Simulation summary

## LaAs2 (P21/c), Si on As's site, site 4e at 0.28 0.62 0.45, in the growth that favours it most
r²SCAN+rVV10 with HSE06 band edges results
formation energy with Fermi level at valence band top (charge +1): 1.44 eV
formation energy with Fermi level at valence band top (charge 0): 1.37 eV
formation energy with Fermi level at valence band top (charge -1): 1.55 eV

## gallium sesquitelluride (Cc), zinc at the gallium position, on the 4a site, fractional coordinates 0, 0.09, 0
r²SCAN+rVV10 with HSE06 band edges results
transition level above valence band (0/-1): 0.03 eV
transition level below conduction band (0/-1): 1.32 eV

## Mg2NbN3 (C2/c), C on N's site, site 8f at 0.16 0.43 0.07, in the growth that favours it most
r²SCAN with HSE06 band edges results
remark: further charges may be stable
formation energy with Fermi level in mid gap: 1.73 eV

## CaV2O6 (C2/m), interstitial Ca
r²SCAN with HSE06 band edges results
remark: further charges may be stable
transition level above valence band (+2/+1): 3.19 eV
transition level below conduction band (+2/+1): 1.32 eV

## chalcopyrite zinc tin diphosphide (I-42d), vacancy on the zinc sublattice, Δμ at the growth limit of lowest defect ΔH_f
r²SCAN with HSE06 band edges results
remark: further charges may be stable
formation energy with Fermi level in mid gap: 1.83 eV

## PdTiO4 (I41md), C on O's site, site 8b at 0 0.31 0.99, in equilibrium with the phases into which the crystal would decompose
r²SCAN with HSE06 band edges results
remark: further charges may be stable
formation energy with Fermi level in mid gap: 8.30 eV

## Ti3Y4GeO14 (R-3m), vanadium at the titanium position
r²SCAN with HSE06 band edges results
emission width at 300 K (hole capture at charge 0): 0.62 eV

## Sn3SrSe4 (2 0 1) (Cmmm), Sn3SrSe4 termination above Sn3SrSe4
r²SCAN+rVV10 results
surface energy: 0.34 J/m²

## Ga3ZnTi2 (1 3 1) (Cmmm), Ga3ZnTi2 termination above Ga3ZnTi2
DFT-r2SCAN results
work function: 4.41 eV

## Ta6Zn7 (R-3m), (0001) surface, ending in Ta over Zn
DFT-r2SCAN results
work function: 4.16 eV

## AgBa2TeO6 (1 0 1) (I4/m), Ag termination above O, from the bulk band edges
DFT-r2SCAN results
ionization potential: 4.19 eV

## CuPt-ordered GaAs0.5P0.5 (R3m)
DFT-r2SCAN results
nearest neighbours (Ga–P): 2.36 Å
nearest neighbours (Ga–As): 2.42 Å

## La3Co2Ga3 (C2/m), (20-1) surface, ending in half a plane of La over LaGa
DFT-r2SCAN results
surface energy: 0.95 J/m²

## CoBaGe (P4/nmm)
r²SCAN+rVV10 results
volume: 27.8 Å³ per atom

## GeIrSe (P21), I on Se's site, site 2a at 0.15 0.75 0.62, in the growth that favours it most
r²SCAN with HSE06 band edges results
remark: further charges may be stable
formation energy with Fermi level in mid gap: 2.02 eV

## cubic ceric oxide, interstitial sodium atom, Δμ at the growth limit of lowest defect ΔH_f
r²SCAN with HSE06 band edges results
remark: further charges may be stable
formation energy with Fermi level in mid gap: 0.29 eV